{"compound": "clean (110) surface of molybdenum", "system": "N atom (in C4H12N2Sn; bonded to 2 C and Sn) of reacted Sn(NMe2)4 (split into C4H12N2Sn (on Mo) and 2 × C2H6N (on Mo)), adsorbate coverage of 0.89 per nm²", "method": "r²SCAN ΔSCF on r²SCAN+rVV10 geometries", "remark": "its lab check passed, but had no case like this; other products may be lower; the hole is probably overscreened in this small cell; a charge-transfer final state, so the main line may lie higher", "N 1s binding energy (referenced to the Fermi level, calibrated to one measured line) [eV]": 397.93}
{"compound": "gas-phase reaction Ru(Me-amd)2(CO)2 → Ru(Me-amd)(CO)2 + Me-amd", "system": "Me-amd: N,N'-dimethylacetamidinate", "method": "r²SCAN-D4//PBE0-D3(BJ)", "remark": "not checked against measurements", "ΔrH(298 K) [kJ/mol]": 289.6}
{"compound": "entrance-channel complex of the gas-phase Rh(CH2CHCH2)(CO)2 + Al(CH3)3 → Rh(CH3)(CO)2 + Al(CH2CHCH2)(CH3)2 exchange reaction", "system": "multiplicity: singlet", "method": "ωB97X-D3(BJ)", "scissile Rh–C bond distance [Å]": 2.16, "Rh–C Mayer BO (bond cleaved in the reaction)": 1.68, "scissile Al–C bond distance [Å]": 1.98, "Al–C Mayer BO (bond cleaved in the reaction)": 1.06, "rhodium–carbon distance for the bond that the reaction forms [Å]": 3.55, "Rh-C MBO (bond formed on reaction)": 0.00}
{"compound": "substitutional Mn at a site 1.8 Å below the Ir(100) surface", "method": "BEEF-vdW on rescaled rev-vdW-DF2 geometries", "remark": "the same calculation in rev-vdW-DF2 missed its lab check on pure metals; the real surface reconstructs, unlike this one", "E_f(Mn_Ir) referenced to a free Mn atom and solid Ir [eV]": -4.09, "seg. energy (ref. like site at depth 3.8 Å, negative favors this site) [eV]": -0.24}
{"compound": "β-Si3N4", "system": "H_i-C_Si pair, overall spin moment 1 μB when the defect charge is -2, 0 μB when it is -3, metastable arrangement when it is -3", "method": "r2SCAN meta-GGA", "remark": "it has rearranged away from the named sites; one charge is never the lowest (negative U)", "ΔQ (-2/-3) [amu^½ Å]": 2.20, "ΔR_max between charge states -2 and -3 [Å]": 0.32}
{"compound": "Ru2Al3", "space_group": "I4/mmm, No. 139", "system": "V_Al–Cl complex, lowest-energy Al site, Cl coordinated by 4 Ru and 5 Al, vacancy formation energy included, Cl referenced to Cl2 gas and Al to the pure element", "method": "PBEsol on rescaled r²SCAN geometries", "remark": "not checked against measurements", "solution energy without ZPE correction [eV]": 2.30, "energy of solution corrected for zero-point vibrations using r2SCAN frequencies [eV]": 2.34}
{"compound": "anatase modification of TiO2", "system": "film orientation: (112), biaxial strain: -0.5%, space group: C2/c, axes: ideal anatase cell with a ≤ b", "method": "GGA-PBEsol", "remark": "the same calculation in r2SCAN+rVV10 missed its lab check; r2SCAN+rVV10 missed a lab check of how strain shifts anatase's soft mode", "a-axis soft-mode frequency [cm^-1]": 225, "soft TO mode frequency for E ∥ b [cm^-1]": 225, "frequency of the soft mode polarized along c [cm^-1]": 329, "ratio of the soft-mode dielectric strength to the ionic permittivity along a": 0.42, "soft-mode fraction of the ionic dielectric constant along b": 0.42, "relative weight of the soft mode in the phonon part of the permittivity (E ∥ c)": 1}
{"compound": "gaseous MoCl2(OiPr)3", "method": "PBE0-D3(BJ)", "permanent electric dipole moment [D]": 2.92, "highest occupied molecular orbital (HOMO) energy [eV]": -6.23, "computed HOMO/LUMO gap, ΔEH-L [eV]": 3.15, "E_ZPE [kJ/mol]": 781.8, "standard absolute molar entropy, 298 K [J/(mol K)]": 648, "harmonic vibrational frequency of the most intense IR band [cm^-1]": 1013}
{"compound": "an isolated pair of neutral Kr and Ru atoms", "system": "lowest electronic state found, relative to the separate atoms", "method": "scalar-relativistic ωB97M-V", "remark": "not checked against measurements", "interatomic potential at 2.4 Å [eV]": 0.587, "interatomic potential at 2.6 Å [eV]": 0.323, "interatomic potential at 2.8 Å [eV]": 0.132, "interatomic potential at 3 Å [eV]": 0.045, "interatomic potential at 3.25 Å [eV]": 0.001}
{"compound": "clean GaN(0001)-2×2 with Ga adatoms", "system": "band of the O-H stretch of OH bonded to Ga (one mode per cell) at the reacting site after the step H2O(g) → OH* + H* (at an adatom and the nearest rest atom (bare Ga and bare Ga)), in-plane cell area of 1.0 nm²", "method": "rev-vdW-DF2", "remark": "not checked against measurements; the product may have lower forms", "IR intensity per cell with the field normal to the surface [km/mol]": 0.3}
{"compound": "bare ruthenium(0001)", "system": "MoO2Cl2 adsorbed on a full inhibitor layer of butylphosphonic acid (bound by BuPO3H2 → PC4H10O3* + ½ H2; 5.7 per nm²), less one molecule per cell,, A = 1.57 nm² per cell", "method": "transition-state theory on rev-vdW-DF2//r²SCAN+rVV10", "remark": "not checked against measurements; the reference layer relaxed to a lower form; with estimated vibrations", "Arrhenius activation energy Ea,des for desorption of the intact molecule, T = 400 °C [eV]": 1.86, "lg(k_des/s⁻¹), molecular desorption, T = 250 °C": -0.5, "lg(k_des/s⁻¹), molecular desorption, T = 400 °C": 3.5, "lg(k_des/s⁻¹), molecular desorption, T = 550 °C": 6.0}
{"compound": "bare tungsten(110)", "system": "reaction HfCpCl3 → Hf(C5H5)Cl2* + Cl* (HfCpCl3 = trichloro(cyclopentadienyl)hafnium) at a full inhibitor layer of acetic acid (bound by AcOH → C2H3O2* + ½ H2; 7.4 per nm²), supercell area 1.48 nm², p_gas = 10 Pa", "method": "transition-state theory on optB88-vdW//r²SCAN+rVV10", "remark": "not checked against measurements; the inhibitors move aside, over an unknown barrier; with estimated vibrations", "activation energy for reaction out of the adsorbed state from the Arrhenius equation at 250 °C [eV]": 2.65, "log10[k(250 °C)/s⁻¹] for the adsorbed precursor state reacting": -13.3, "log10 of the back-reaction rate constant in s⁻¹ at 250 °C": 4.3, "lg(rf / s⁻¹) per site, reverse reaction excluded, T = 250 °C": -21.4}
{"compound": "(Lu, Nb)-codoped t-ZrO2 (P42/nmc) with dopants on 6.25% and 6.25% of cation sites, respectively", "system": "stress-free, Zr28Lu2Nb2O64 SQS supercell, one configuration", "method": "GGA-PBEsol", "remark": "the same calculation in r2SCAN+rVV10 missed its lab check", "ΔE relative to the polar Pca2_1 phase [meV per formula unit]": 18.3}
{"compound": "NH-terminated TiN(111) (a full NH monolayer on the sites of the next N layer)", "system": "reaction N-H* + MoO2Cl2 → N-MoOCl2(OH)*, A = 0.93 nm² per cell", "method": "r²SCAN+rVV10", "remark": "this method missed its lab check on barriers", "energy of the transition state with respect to the separated reactants [eV]": -0.48}
{"compound": "non-crystalline InGaZnO4 carrying 6.9 OH per nm² of surface", "system": "C atom (in a molecule with no bond to the surface; bonded to 3 H and Si; one of 3 alike) of intact adsorbed SiMe3(NMe2), adsorbate coverage of 0.86 per nm²", "method": "r²SCAN ΔSCF on r²SCAN+rVV10 geometries", "remark": "its lab check passed, but had no case like this; one small patch, and a learned potential made the glass; the surface is metastable, as it has a lower form", "C 1s binding energy (referenced to the vacuum level of the adsorbate-free surface, calibrated to one measured line) [eV]": 288.51}
{"compound": "rutile TiO2 with 1 Mg for Ti and 1 interstitial Mg in 8 formula units", "system": "lowest arrangement found, stress-free, space group P1, the ideal rutile cell's axes a ≤ b, single domain at 0 K and fixed strain", "method": "r²SCAN+rVV10 with PBEsol's Born charges and ε∞", "remark": "this method missed its lab check; undoped rutile TiO2 comes out much too soft", "effective k value along c over ±1 MV/cm": 61.5, "induced polarization at 1 MV/cm in the stiffer direction along the c axis [μC/cm²]": 5.25, "electrostatic energy density stored under a c-axis field of 1 MV/cm in the stiffer sense [J/cm³]": 2.59, "polarization change ΔP from 0 to 1 MV/cm along the softer of the ±c directions [μC/cm²]": 5.45, "U_stored (E = 1 MV/cm, E ∥ c, softer polarity) [J/cm³]": 2.73}